Calculated properties

- N(CH3)2* + N2H4* → HN(CH3)2* + NH2NH* on Mo(321): rev-vdW-DF2 (remark: not checked against measurements) reaction energy (each species adsorbed separately) 0.07 eV
- clean copper (111) surface, reaction [C6H6N]* + Hf(OiPr)4 → OiPr* + [C6H6N]Hf(OiPr)3 (Hf(OiPr)4 = tetraisopropoxohafnium) at a full inhibitor layer of aniline (bound by aniline → C6H6N* + ½ H2; 5.4 per nm²), 1.48 nm² periodic slab model: r2SCAN+rVV10 (remark: not checked against measurements; a surface atom is drawn up, over an unknown barrier) reaction energy (from the separated reactants to the adsorbed products) 1.13 eV, reaction energy (from the separated reactants to the separated products) 2.64 eV